DFT results

## YPt6B2 [P6/mmm]
vdW-DF-cx results
average DOS within approximately ±0.2 eV of the Fermi level: 0.279 states/eV per atom

## zinc-blende CuO, +2.4% [110] uniaxial strain, lateral dimensions fixed
r²SCAN results
lowest optical phonon frequency at Γ (imaginary shown as negative): 293.5 cm-1

## Rb4Li2BiSb [Amm2], uniaxial strain ε = +3% along [001]
HSE results
calculated band gap: 0.99 eV

## Pb5SeTe4 [C2/m]
r2SCAN+rVV10 results
remark: doubtful: it includes the strain energy of another functional's geometry
ΔE_f: -0.54 eV atom⁻¹